Calculated properties

Calculations on Hf6CuGa2 (space group P-62m) with MS2 (remark: doubtful: it includes the strain energy of another functional's geometry) yield a formation energy from the elements of -0.31 eV atom⁻¹.

Calculations on In2Al2NAs3 (space group P3m1, no. 156) with r2SCAN meta-GGA yield a mass per unit volume of 4.884 g cm⁻³, an average nearest-neighbor distance of 2.366 Å, a lattice parameter along the a axis of 3.944 Å, a unit-cell edge length c of 13.19 Å and an average Al-site bond length (4 nearest neighbors) of 2.386 Å.

Calculations on Sn2Hg6Se6TeS (space group Imm2) with DFT (PBEsol) yield a cell volume per atom of 23.8 Å³ per atom.

Calculations on NpB2Ge (space group R-3m, no. 166) with r2SCAN meta-GGA yield a net spin moment of 0.92 μB per atom.